Calculated properties

Within MACE-MPA-0 (machine-learned potential), MnMoGe2 (P21) (-2% biaxial strain in the (001) plane) is found to have a strain energy Es of 9.462 meV per atom and an avg. in-plane stress (+ = tension) of -5.291 GPa. Within PET-OMat-S+D3(BJ) (machine-learned potential), Li₃CuO₃ (P4₂/mnm) (-3% biaxial strain in the (001) plane) is found to have a strain energy Es of 5.336 meV per atom and an avg. in-plane stress (+ = tension) of -3.003 GPa.